Computed values

According to r2SCAN+rVV10, a free-standing HfO2 slab (parent phase: polar orthorhombic Pca21, orientation: (110), cation layers: 8) (polar c axis, 2 O replaced with F (2 F per O) on each face of a 36 Å² surface cell) (remark: not checked against measurements; the k-mesh can miss a band edge) has an ionization energy averaged over both surfaces of 9.76 eV, an Eea averaged over the two sides of 4.67 eV and a calculated E_gap (counting any surface states) of 5.1 eV. According to rev-vdW-DF2, the polar AbA BcB configuration of parallel bilayer WSe2 (εxx = εyy = +2%, atomic planes listed from the bottom, A/B/C for anions and a/b/c for cations) (remark: not checked against measurements) has a valence-band maximum (VBM) vs. vacuum above the slab of -5.146 eV and an E_CBM − E_vac (top side) of -4.083 eV. At the LAK on r2SCAN geometries level, an O atom (bonded to 2 Ga and 1 Zn; 3.87 Å from the defect) at an O vacancy (charge +2; the missing O was bonded to 1 In, 1 Ga and 2 Zn; nearest metals Ga at 2.2 Å, In at 2.4 Å, Zn at 2.7 Å, Zn at 2.9 Å and Ga at 3.3 Å) in InGaZnO4 (amorphous, quench rate = 270 K/ps) (remark: such values missed their lab check; a learned potential made the glass) shows a ¹⁷O C_Q of 4.22 MHz. At the optB88-vdW//r2SCAN+rVV10 level, dichlorodimethylsilane adsorbed on amorphous Al2O3 surface with an OH density of 7.2 nm⁻² (1.11 nm² supercell) (remark: not checked against measurements; one patch of a glass that a learned potential made; the slab has a lower form) shows a molecular adsorption energy (negative if bound) of -0.99 eV.